We ran r²SCAN on In1 P1 (F-43m) (under uniaxial tension along [110], all other stress components relaxed) and found that its d(In–P) of the most stretched bond at tensile strain ε = 0% is 2.558 Å, its d(In–P) of the most stretched bond at tensile strain ε = 1% is 2.565 Å, its d(In–P) of the most stretched bond at tensile strain ε = 2.5% is 2.575 Å, its d(In–P) of the most stretched bond at tensile strain ε = 5% is 2.596 Å, its d(In–P) of the most stretched bond at tensile strain ε = 7.5% is 2.618 Å and its d(In–P) of the most stretched bond at tensile strain ε = 10% is 2.642 Å.